crystal  case  functional  remark  result
amorphous SiO2 film surface with an areal OH density of 4.1/nm²  reaction O-H* + HfCpCl3 → O-HfCl3* + CpH (HfCpCl3 = trichloro(cyclopentadienyl)hafnium) at a full inhibitor layer of bis(dimethylamino)dimethylsilane (bound by SiMe2(NMe2)2 + H* → SiC4H12N* + C2H7N; 2.1 per nm²), surface cell area 1.45 nm²  rev-vdW-DF2//r2SCAN+rVV10  not checked against measurements; an unconfirmed saddle; one patch of a glass that a learned potential made; the slab has a lower form  ΔETS (vs. separated reactants) 1.46 eV; activation barrier relative to the adsorbed state 2.17 eV; ΔETS = ETS(with inhibitor) − ETS(without inhibitor), best site on each surface 1.29 eV
clean amorphous InGaZnO4 with adsorbed CO  molecular adsorbate, areal density 0.86 nm⁻²  ωB97M-V//r2SCAN+rVV10  not checked against measurements; one small patch, and a learned potential made the glass; a bond of the surface opens  electronic adsorption energy ΔE_ads, exothermic negative -0.70 eV